DFT results

an O vacancy with added 2 F near the interface of SiO2 on relaxed Si0.25Ge0.75(001), 0.0 Å into the amorphous SiO2 from interface 1; HISS (remark: one site in one model; not checked against measurements); total binding energy with respect to 2 isolated F atoms (positive = stable), with the charge state held at 0 9.92 eV; energy gained on binding 2 isolated fluorine atoms, Fermi level at the VBM of Si₀.₂₅Ge₀.₇₅ 9.92 eV; Eb(2 F), free-atom reference, positive if bound, EF = E_VBM + Eg/2 of Si₀.₂₅Ge₀.₇₅ 9.92 eV; energy gained on binding 2 isolated fluorine atoms, Fermi level at the CBM of Si₀.₂₅Ge₀.₇₅ 9.92 eV
an N vacancy with added 2 F near the interface of pseudomorphic Al0.25Ga0.75N on GaN(0001), 1.0 Å into the Al0.25Ga0.75N from interface 1, the Ga face, (0001), of GaN against Al0.25Ga0.75N; HISS (remark: one site in one model; not checked against measurements); total binding energy with respect to 2 isolated F atoms (positive = stable), with the charge state held at +1 8.53 eV; energy gained on binding 2 isolated fluorine atoms, Fermi level at the VBM of GaN 6.71 eV; Eb(2 F), free-atom reference, positive if bound, EF = E_VBM + Eg/2 of GaN 8.53 eV; energy gained on binding 2 isolated fluorine atoms, Fermi level at the CBM of GaN 7.77 eV
an S vacancy with added 2 F near the interface of amorphous Al2O3 on monolayer MoS2, 1.5 Å into the monolayer MoS2 from interface 1; HSE06+D3(BJ) (remark: one site in one model; includes a wider rearrangement of the stack; an unsure charge correction; its depth differs with its charge; not checked against measurements); total binding energy with respect to 2 isolated F atoms (positive = stable), with the charge state held at -2 7.92 eV; binding energy (positive if bound) relative to 2 free F atoms (Fermi level at the CBM of monolayer MoS2) 7.92 eV
V_O with 2 added F near the a-ZrO₂/a-SiO₂ interface, 1.2 Å into the amorphous ZrO2 from interface 1; r²SCAN (remark: one site in one model; not checked against measurements); total binding energy with respect to 2 isolated F atoms (positive = stable), with the charge state held at 0 12.40 eV; total detachment energy of 2 F to free atoms, Fermi level at the conduction band edge of amorphous ZrO₂ 12.40 eV